First-principles data

Compound  Symmetry  Theory  Result
HfTiPd4  C2/m  DFT-r2SCAN  absolute value of the nuclear quadrupole coupling constant of titanium 11.6 MHz; position of the highest-frequency peak in the titanium NQR spectrum 2.46 MHz
tetragonal Al₂Cu₄TiZn  I4₁/amd, no. 141  DFT-r2SCAN  absolute value of the nuclear quadrupole coupling constant of copper 8.59 MHz; position of the highest-frequency peak in the copper NQR spectrum 4.39 MHz; V_zz at the Zn nucleus 0.48 ×10²¹ V/m²; Zn-site field-gradient asymmetry parameter 0.00; absolute value of the nuclear quadrupole coupling constant of zinc 1.41 MHz; position of the highest-frequency peak in the zinc NQR spectrum 0.423 MHz
orthorhombic IrNiRhV  Pmmm, no. 47  DFT-r2SCAN  absolute value of the nuclear quadrupole coupling constant of nickel 3.41 MHz; position of the highest-frequency peak in the nickel NQR spectrum 1.71 MHz; V_zz at the Rh nucleus 4.88 ×10²¹ V/m²; Rh-site field-gradient asymmetry parameter 0.39
tetragonal HfNTiZr₂  P4/mmm, no. 123  DFT-r2SCAN  absolute value of the nuclear quadrupole coupling constant of zirconium 52.2 MHz; position of the highest-frequency peak in the zirconium NQR spectrum 15.5 MHz; V_zz at the Ti nucleus -8.53 ×10²¹ V/m²; Ti-site field-gradient asymmetry parameter 0.00; absolute value of the nuclear quadrupole coupling constant of titanium 51.0 MHz; position of the highest-frequency peak in the titanium NQR spectrum 10.9 MHz
monoclinic Hf₂MnNa₂Te₆  C2/m, no. 12  r2SCAN+rVV10  absolute value of the nuclear quadrupole coupling constant of manganese 6.80 MHz; position of the highest-frequency peak in the manganese NQR spectrum 1.94 MHz; V_zz at the Hf nucleus -4.55 ×10²¹ V/m²; Hf-site field-gradient asymmetry parameter 0.30; absolute value of the nuclear quadrupole coupling constant of hafnium 371 MHz; position of the highest-frequency peak in the hafnium NQR spectrum 78.8 MHz
monoclinic Cr₂CuNiO₈  C2/m, no. 12  r2SCAN+U  absolute value of the nuclear quadrupole coupling constant of nickel 1.80 MHz; position of the highest-frequency peak in the nickel NQR spectrum 0.987 MHz; V_zz at the Cr nucleus 2.15 ×10²¹ V/m²; Cr-site field-gradient asymmetry parameter 0.67; absolute value of the nuclear quadrupole coupling constant of chromium 7.80 MHz; position of the highest-frequency peak in the chromium NQR spectrum 4.18 MHz
monoclinic K₂S₃Ti  C2/c, no. 15  r2SCAN+rVV10  absolute value of the nuclear quadrupole coupling constant of titanium 7.24 MHz; position of the highest-frequency peak in the titanium NQR spectrum 1.55 MHz
LiBaPuO5  C2/c  r2SCAN+U  absolute value of the nuclear quadrupole coupling constant of barium 117 MHz; position of the highest-frequency peak in the barium NQR spectrum 59.0 MHz
CsGdCdSe3  Cmcm  r2SCAN+rVV10  absolute value of the nuclear quadrupole coupling constant of gadolinium 226 MHz; position of the highest-frequency peak in the gadolinium NQR spectrum 117 MHz; V_zz at the Cd nucleus -7.20 ×10²¹ V/m²; Cd-site field-gradient asymmetry parameter 0.03
SrTiRh  P4/nmm  DFT-r2SCAN  absolute value of the nuclear quadrupole coupling constant of titanium 16.6 MHz; position of the highest-frequency peak in the titanium NQR spectrum 3.56 MHz; V_zz at the Rh nucleus -5.39 ×10²¹ V/m²; Rh-site field-gradient asymmetry parameter 0.00
tetragonal Ni₂Y₇Zn  P4/mbm, no. 127  DFT-r2SCAN  absolute value of the nuclear quadrupole coupling constant of zinc 2.79 MHz; position of the highest-frequency peak in the zinc NQR spectrum 0.838 MHz
monoclinic NiV₂O₆·4H₂O  C2/c, no. 15  r2SCAN+U  absolute value of the nuclear quadrupole coupling constant of vanadium 6.10 MHz; position of the highest-frequency peak in the vanadium NQR spectrum 1.30 MHz
monoclinic Al₂BaBr₈  P2/c, no. 13  r2SCAN+rVV10  absolute value of the nuclear quadrupole coupling constant of aluminum 0.913 MHz; position of the highest-frequency peak in the aluminum NQR spectrum 0.261 MHz
trigonal H₂HfO₆P₂  P-3, no. 147  r2SCAN+rVV10  absolute value of the nuclear quadrupole coupling constant of hydrogen 0.120 MHz; position of the highest-frequency peak in the hydrogen NQR spectrum 0.090 MHz; V_zz at the P nucleus -3.34 ×10²¹ V/m²; P-site field-gradient asymmetry parameter 0.00; V_zz at the O nucleus 8.85 ×10²¹ V/m²; O-site field-gradient asymmetry parameter 0.07
Ti6NiGa2  P-62m  DFT-r2SCAN  absolute value of the nuclear quadrupole coupling constant of gallium 41.9 MHz; position of the highest-frequency peak in the gallium NQR spectrum 21.0 MHz
tetragonal Al₃Ca₂GaPd₄  P-4m2, no. 115  DFT-r2SCAN  absolute value of the nuclear quadrupole coupling constant of gallium 6.77 MHz; position of the highest-frequency peak in the gallium NQR spectrum 3.38 MHz
triclinic C₁₀H₁₄Cl₂CoN₂O₂  P-1, no. 2  r2SCAN+rVV10  absolute value of the nuclear quadrupole coupling constant of cobalt 117 MHz; position of the highest-frequency peak in the cobalt NQR spectrum 24.1 MHz; V_zz at the O nucleus -14.8 ×10²¹ V/m²; O-site field-gradient asymmetry parameter 0.63; absolute value of the nuclear quadrupole coupling constant of oxygen 9.15 MHz; position of the highest-frequency peak in the oxygen NQR spectrum 2.58 MHz
trigonal Cl₆CoNaY  P-31c, no. 163  r2SCAN+U+rVV10  absolute value of the nuclear quadrupole coupling constant of chlorine 13.0 MHz; position of the highest-frequency peak in the chlorine NQR spectrum 7.02 MHz
orthorhombic AsLa₄S₂  Cmcm, no. 63  r2SCAN+rVV10  absolute value of the nuclear quadrupole coupling constant of sulfur 1.32 MHz; position of the highest-frequency peak in the sulfur NQR spectrum 0.658 MHz
tetragonal Ba₂CoO₆Ta  I4/mmm, no. 139  r2SCAN+U  absolute value of the nuclear quadrupole coupling constant of cobalt 120 MHz; position of the highest-frequency peak in the cobalt NQR spectrum 25.8 MHz; V_zz at the Ta nucleus 17.8 ×10²¹ V/m²; Ta-site field-gradient asymmetry parameter 0.01; absolute value of the nuclear quadrupole coupling constant of tantalum 1365 MHz; position of the highest-frequency peak in the tantalum NQR spectrum 293 MHz
ScNiRhSi3  I4/mmm  DFT-r2SCAN  absolute value of the nuclear quadrupole coupling constant of nickel 11.6 MHz; position of the highest-frequency peak in the nickel NQR spectrum 5.78 MHz; V_zz at the Rh nucleus 6.45 ×10²¹ V/m²; Rh-site field-gradient asymmetry parameter 0.00
rhombohedral Al₃CuTi₂  R-3m, no. 166  DFT-r2SCAN  absolute value of the nuclear quadrupole coupling constant of copper 8.46 MHz; position of the highest-frequency peak in the copper NQR spectrum 4.23 MHz; V_zz at the Al nucleus -0.61 ×10²¹ V/m²; Al-site field-gradient asymmetry parameter 0.54; absolute value of the nuclear quadrupole coupling constant of aluminum 2.16 MHz; position of the highest-frequency peak in the aluminum NQR spectrum 0.616 MHz
monoclinic Mo₃O₁₂Rb₂Zr  C2/c, no. 15  DFT-r2SCAN  absolute value of the nuclear quadrupole coupling constant of zirconium 18.0 MHz; position of the highest-frequency peak in the zirconium NQR spectrum 5.02 MHz
monoclinic C₈H₉BrN₂O  P2₁, no. 4  r2SCAN+rVV10  absolute value of the nuclear quadrupole coupling constant of bromine 541 MHz; position of the highest-frequency peak in the bromine NQR spectrum 271 MHz